Simulation summary

Phosphorus replacing silicon in 3C-silicon carbide (charge +1) was studied in HSE06, where its P-C bond length (4 nearest C atoms) equals 1.81 Å and its radial force constant k$_{r}$ between P and each of its 4 nearest C neighbours equals 10.8 eV/Å².